At the r2SCAN+U level, Mn₃CdSi₂O₈ (Pmn2₁, no. 31) shows a bulk modulus B of 126 GPa. At the r²SCAN level, GaSi₂₃ (Pm-3n, no. 223) shows a bulk modulus B of 83 GPa.